Simulation summary

Task: estimate the r2SCAN result for F trapped at a vacancy in Ta (Im-3m) (remark: not checked against measurements).
Answer: log10 of the vacancy concentration per host atom required to trap 50% of the F at 100 °C -25.7, log10 of the vacancy concentration per host atom required to trap 50% of the F at 400 °C -14.4 and log10 of the vacancy concentration per host atom required to trap 50% of the F at 800 °C -9.2

Task: estimate the RPBE on rescaled r2SCAN geometries result for the V_Al–F complex in Al$_{3}$Ti (I4/mmm, tetragonal) (the lowest of the inequivalent Al sites) (remark: not checked against measurements).
Answer: log10 of the vacancy concentration per host atom required to trap 50% of the F at 100 °C -24.1, log10 of the vacancy concentration per host atom required to trap 50% of the F at 400 °C -13.7 and log10 of the vacancy concentration per host atom required to trap 50% of the F at 800 °C -8.9

Task: estimate the PBEsol on rescaled r2SCAN geometries result for the V_Ti–F complex in TiN (Fm$\bar{3}$m, cubic) (remark: not checked against measurements).
Answer: log10 of the vacancy concentration per host atom required to trap 50% of the F at 100 °C -28.9, log10 of the vacancy concentration per host atom required to trap 50% of the F at 400 °C -16.6 and log10 of the vacancy concentration per host atom required to trap 50% of the F at 800 °C -10.9

Task: estimate the PBEsol on rescaled r2SCAN geometries result for F trapped at a vacancy of Ir in IrO2 (P42/mnm) (remark: not checked against measurements).
Answer: log10 of the vacancy concentration per host atom required to trap 50% of the F at 100 °C -15.9, log10 of the vacancy concentration per host atom required to trap 50% of the F at 400 °C -9.0 and log10 of the vacancy concentration per host atom required to trap 50% of the F at 800 °C -5.8

Q: What does RPBE on rescaled r2SCAN geometries give for the V_Al–F complex in AlOs (Pm$\bar{3}$m, cubic) (remark: not checked against measurements; the lone vacancy reconstructs, with one Os atom moved from its own site to a site of Al)?
A: The log10 of the vacancy concentration per host atom required to trap 50% of the F at 100 °C is -43.5, the log10 of the vacancy concentration per host atom required to trap 50% of the F at 400 °C is -24.4 and the log10 of the vacancy concentration per host atom required to trap 50% of the F at 800 °C is -15.5.

Task: estimate the r2SCAN+rVV10 on rescaled r2SCAN geometries result for the V_Au–F complex in Al$_{2}$Au (Fm$\bar{3}$m, cubic) (remark: not checked against measurements).
Answer: log10 of the vacancy concentration per host atom required to trap 50% of the F at 100 °C -26.2, log10 of the vacancy concentration per host atom required to trap 50% of the F at 400 °C -14.6 and log10 of the vacancy concentration per host atom required to trap 50% of the F at 800 °C -9.2

Task: estimate the RPBE on rescaled r2SCAN geometries result for the V_Al–F complex in AlRu (Pm$\bar{3}$m, cubic) (remark: not checked against measurements; the lone vacancy reconstructs, with one Ru atom moved from its own site to a site of Al).
Answer: log10 of the vacancy concentration per host atom required to trap 50% of the F at 100 °C -40.9, log10 of the vacancy concentration per host atom required to trap 50% of the F at 400 °C -22.8 and log10 of the vacancy concentration per host atom required to trap 50% of the F at 800 °C -14.4

Task: estimate the RPBE on rescaled r2SCAN geometries result for F trapped at a vacancy of N in TiAlN2 (I41/amd) (remark: not checked against measurements).
Answer: log10 of the vacancy concentration per host atom required to trap 50% of the F at 100 °C -70.6, log10 of the vacancy concentration per host atom required to trap 50% of the F at 400 °C -39.2 and log10 of the vacancy concentration per host atom required to trap 50% of the F at 800 °C -24.7